Simulation summary

According to HSE06, a Pt-for-Ti substitution in rutile titania (P4₂/mnm, #136) (charge +2, spin 1, about C1 symmetry, nucleus: Pt with 6 O at 1.91 to 1.97 Å, part of the defect, 1.91 Å from the atom with the most spin) has an atomic spin population (Voronoi partitioning) of 0.455 electrons, a s-projected spin magnetization within the atom's PAW sphere of -0.001 electrons, a PAW-sphere p spin population of the atom of -0.001 electrons and an atomic d spin population ρ_d (PAW sphere) of 0.453 electrons.

At the G₀W₀@r²SCAN + r²SCAN relaxation energies level, a Co interstitial defect in cubic scandia (remark: a lower state may be missing; less sure for a partly filled d or f shell; a charge may not be stable; the host's gap may be too narrow; not converged with the cell's size; not checked against measurements) shows a (2-/-) double acceptor level above the valence band of 6.14 eV and a (3-/2-) triple acceptor level above the valence band of 6.20 eV.

According to HSE06, a F interstitial defect paired with a Zn-for-In substitution in bixbyite indium(III) oxide (charge -1, spin 1/2, on the In site with 6 O at a mean 2.18 Å, about C1 symmetry, nucleus: In with 1 F at 2.15 Å and 6 O at 2.15 to 2.28 Å, 2.2 Å from the atom with the most spin) has a ¹¹⁵In nuclear quadrupole coupling constant of -100 MHz, an asymmetry parameter η of 0.87, an atomic spin population (Voronoi partitioning) of -0.004 electrons, a s-projected spin magnetization within the atom's PAW sphere of -0.003 electrons and a PAW-sphere p spin population of the atom of -0.004 electrons.

According to RPBE on r²SCAN geometries, a Nb-for-Ru substitution in cubic RuSi (ruthenium monosilicide) (Pm3̄m, #221) (remark: not checked against measurements; may not be converged with the cell's size) has a solution energy of Nb relative to bulk Nb and bulk Ru of 1.31 eV.

According to r²SCAN+rVV10//rev-vdW-DF2, the reaction Al(C2H5)2(EtCp)* → Al(C2H5)(EtCp)* + C2H5* on Al-terminated Ni2Al3(10-11) (remark: this method puts whole depositions too far uphill; an adsorbate's ring lies on the surface, and has nearly left its metal) has a Δ_rE for separately adsorbed species of -0.51 eV.

At the r²SCAN+rVV10 level, a rearranged hydroxyl-terminated (OH) hexagonal La₂O₃(0001) slab after HCl adsorption at 5.0 molecules nm⁻² (1.20 nm² cell) (remark: a rebuilt layer, which a real surface needn't reach) shows a pre-modification mean Bader charge of surface La that becomes bonded to 1 added Cl of 2.11 e, an average Bader charge on surface La atoms with 1 added Cl, after surface modification of 2.13 e, a d_bb(La–O), mean over intact back bonds, before modification, surface La bonded to 1 added Cl of 2.508 Å and an average length of the unbroken La–O back bonds after surface modification, for surface La atoms with 1 added Cl attached of 2.439 Å.

According to r2SCAN, a Ca-for-Si substitution in cubic CoSi₂ (cobalt disilicide) (Fm3̄m, #225) (rich limits set by the pure elements or spontaneous vacancies, ignoring other compounds) (remark: not checked against measurements) has a solution energy of Ca under Co-rich conditions, relative to bulk Ca of 2.53 eV and a solution energy of Ca under Si-rich conditions, relative to bulk Ca of 3.15 eV.

At the HSE06 level, C_O+H near the a-SiO₂/a-InGaZnO₄ interface (model 2) (3.4 Å into the amorphous InGaZnO4 from interface 2) (remark: one site in one model; one charge is only metastable; the glass itself may hold the carrier; the passivant doesn't stay bonded at the defect; includes a wider rearrangement of the stack; an unsure charge correction; its depth differs with its charge; this method missed its lab check) shows a +5/+3 trap level above the valence band edge of amorphous InGaZnO₄ of 2.96 eV.

According to r2SCAN, a substrate-free layer, 0.67 nm thick, parallel to the (100) plane of tetragonal NbP (niobium phosphide) (I4₁md, #109) (4 atomic layers, with 2.6 N atoms/nm² adsorbed in an ordered layer on the top face) (remark: magnetic here, unlike the bulk, perhaps spuriously) has a relaxed interlayer distance between layers 1 and 2 from the top of 1.630 Å, a relaxed interlayer distance between layers 2 and 3 from the top of 1.743 Å and a relaxed interlayer distance between layers 3 and 4 from the top of 1.549 Å.

According to RPBE//rev-vdW-DF2, Al(C₂H₅) on Al-terminated NiAl(100) (remark: the same calculation in rev-vdW-DF2 missed its lab check) has a formation energy with Al(s), CH₄(g) and H₂(g) as reference states of 0.50 eV.

According to HSE06, a vacancy of Hf in HfZrO4 (Pc) (net spin 0 μB at charge 0 and 1 μB at charge -1) (remark: the same atoms are lower as another defect; a lower electronic state was found; such values missed their lab check) has a Franck–Condon shift d_FC in charge state 0, from the geometry of charge state -1 of 2.39 eV and a Franck–Condon shift d_FC in charge state -1, from the geometry of charge state 0 of 4.00 eV.

According to PBEsol on HSE06 geometries, Mn on Ga's site in zinc-blende GaP (F-43m) (charge 0, spin 2, about C3v symmetry, nucleus: Ga with 4 P at 2.36 to 2.37 Å, 3.86 Å from the atom with the most spin, mean of 3 alike) (remark: the isotropic part lacks core polarization) has a ⁶⁹Ga isotropic hyperfine coupling of 20.9 MHz and a dipolar hyperfine coupling T(⁶⁹Ga) (A∥ = A_iso + 2T) of 0.97 MHz.